Computed values

Within DFT-HSE06, the (11-20) surface of AlBNP [P3m1] (4.7 Å film) is found to have an ionization potential of 5.9 eV.
Within rev-vdW-DF2, a 2D form of H1 S2 Ta1 [R3m, no. 160] (1L) is found to have an ionization potential of 6.9 eV.
Within TASK, the (0001) surface of Sr3As2 [P-3m1] (6.7 Å film) is found to have an ionization potential of 2.7 eV.
Within DFT-r2SCAN, Cs1 I5 Rb4(100) surface [Immm, no. 71] (7.8 Å thick layer) is found to have an ionization potential of 5.3 eV.